Simulation summary

We ran r²SCAN+rVV10 on monoclinic K₃IBrCl (space group No. 11) and found that its 3p-projected electron count per Cl site in the occupied bands is 5.8 and its centroid of the occupied Cl 3p PDOS (E_VBM = 0) is -1.11 eV.
We ran r²SCAN+rVV10 on monoclinic Y₂NBr₂Cl (space group No. 12) and found that its 4d-projected electron count per Y site in the occupied bands is 1.6, its centroid of the occupied Y 4d PDOS (E_VBM = 0) is -2.45 eV, its 2p-projected electron count per N site in the occupied bands is 4.1, its centroid of the occupied N 2p PDOS (E_VBM = 0) is -1.03 eV, its 4p-projected electron count per Br site in the occupied bands is 5.4 and its centroid of the occupied Br 4p PDOS (E_VBM = 0) is -2.48 eV.
When CrMnNi4Sn2 (space group R-3m) is calculated with r2SCAN meta-GGA, the 3d-projected electron count per Cr site in the occupied bands is 5.1, the band center ε_3d − EF of occupied Cr states is -1.87 eV, the 3d-projected electron count per Mn site in the occupied bands is 5.6, the band center ε_3d − EF of occupied Mn states is -3.07 eV, the 3d-projected electron count per Ni site in the occupied bands is 9.0 and the band center ε_3d − EF of occupied Ni states is -2.07 eV.
When La3Cu4Al2 (space group C2/m) is calculated with r2SCAN meta-GGA, the 5d-projected electron count per La site in the occupied bands is 2.3, the band center ε_5d − EF of occupied La states is -1.86 eV, the 4f-projected electron count per La site in the occupied bands is 0.1, the band center ε_4f − EF of occupied La states is -1.60 eV, the 3d-projected electron count per Cu site in the occupied bands is 9.7 and the band center ε_3d − EF of occupied Cu states is -3.37 eV.
We ran r2SCAN meta-GGA on rhombohedral ScAgS₂ (space group No. 160) and found that its 4d-projected electron count per Ag site in the occupied bands is 9.8, its centroid of the occupied Ag 4d PDOS (E_VBM = 0) is -3.21 eV, its 3d-projected electron count per Sc site in the occupied bands is 1.6, its 3p-projected electron count per S site in the occupied bands is 4.9 and its centroid of the occupied S 3p PDOS (E_VBM = 0) is -2.70 eV.
We ran r2SCAN meta-GGA on rhombohedral LiTiSnP₃O₁₂ (space group No. 161) and found that its 3p-projected electron count per P site in the occupied bands is 1.0, its centroid of the occupied P 3p PDOS (E_VBM = 0) is -5.28 eV, its 2p-projected electron count per O site in the occupied bands is 5.0 and its centroid of the occupied O 2p PDOS (E_VBM = 0) is -2.96 eV.
When triclinic ordered AuIn₀.₈Ga₀.₂ (space group No. 1) is calculated with r2SCAN meta-GGA, the 4s-projected electron count per Ga site in the occupied bands is 1.4, the band center ε_4s − EF of occupied Ga states is -6.14 eV, the 4p-projected electron count per Ga site in the occupied bands is 2.1 and the band center ε_4p − EF of occupied Ga states is -4.01 eV.
We ran r2SCAN meta-GGA on orthorhombic Zn₅Ni₅Sr₂ (space group No. 47) and found that its 3d-projected electron count per Ni site in the occupied bands is 9.1, its band center ε_3d − EF of occupied Ni states is -1.59 eV, its 3d-projected electron count per Zn site in the occupied bands is 10 and its band center ε_3d − EF of occupied Zn states is -7.48 eV.